Simulation summary

Calculations on a ligand-transfer intermediate in the gas-phase reaction WOF4 + TiCl4 → WOClF3 + TiCl3F (singlet, with both the old and the new bonds) with ωB97X-D3(BJ) yield a separation of the titanium and fluorine atoms between which the reaction forms a bond of 2.23 angstrom and a Ti–F Mayer BO (bond made in the reaction) of 0.23.